| crystal | case | theory | height of the Cu atom above its initial position at 12.89 fs [angstrom] | height of the Cu atom above its initial position at 23.27 fs [angstrom] | height of the Cu atom above its initial position at 36.31 fs [angstrom] | height of the Cu atom above its initial position at 47.91 fs [angstrom] | height of the Cu atom above its initial position at 63.17 fs [angstrom] | height of the Cu atom above its initial position at 80.34 fs [angstrom] |
|---|---|---|---|---|---|---|---|---|
| clean Cu(111) surface after addition of 6.1 O/nm² | recoil ejection of Cu from the surface, kick along the outward normal to the Cu atom, which has 9 Cu-Cu and 1 Cu-O bonds to the surface and lies 1.13 Å below the highest atom, 0.66 nm² cell at 0 K, one trajectory after a recoil of 7.139 eV | r²SCAN molecular dynamics | 0.59 | 1.03 | 1.56 | 2.01 | 2.54 | 3.07 |